MgTaN2 in No. 123 was studied in DFT-PBEsol, where its volume equals 10 Å³ per atom.
Y2ZnAl in No. 225 was studied in vdW-DF3-opt1, where its volume equals 22 Å³ per atom.
Na2Mg2AsBi in No. 99 was studied in DFT-PBEsol, where its volume equals 26 Å³ per atom.
Sr2TiGeO6 in No. 225 was studied in DFT-PBEsol, where its volume equals 11 Å³ per atom.
BaCrNiAs2 in No. 119 (external pressure of 8 GPa) was studied in DFT (r2SCAN) (remark: doubtful), where its volume equals 19 Å³ per atom.
Mg4TeSe3 in No. 221 ((111)-plane biaxial strain: +1%) was studied in hybrid DFT (HSE06), where its volume equals 22 Å³ per atom.
Mg3TiAg4 in No. 123 was studied in DFT (LDA), where its volume equals 17 Å³ per atom.
Within PET-MAD-S 1.6 (machine-learned potential), Ga2PSb in No. 160 (under uniaxial strain of +2.4% in the [0001] direction) is found to have a volume of 25 Å³ per atom.
MnNi5 in No. 65 was studied in hybrid DFT (HSE06), where its volume equals 12 Å³ per atom.
Within rVV10, MgCaZn3Te5 in Imm2 is found to have a volume of 33 Å³ per atom.
Within hybrid DFT (HSE06), InAlSb2 in No. 59 (remark: doubtful: it relaxed to a cell whose proportions differ from the given one's by over 8%) is found to have a volume of 25 Å³ per atom.
Within DFT (LDA), LaCr2Si2C in No. 123 (under uniaxial strain of -0.5% in the [001] direction) is found to have a volume of 14 Å³ per atom.
Within DFT (LDA), NbRhCu4 in F-43m is found to have a volume of 12 Å³ per atom.
Pb2SeTe in No. 25 was studied in WC, where its volume equals 31 Å³ per atom.
Hf5NbAu2 in No. 115 was studied in DFT (r2SCAN), where its volume equals 20 Å³ per atom.
Within DFT (r2SCAN), Au2MgSiS4 in Pmn21 is found to have a volume of 22 Å³ per atom.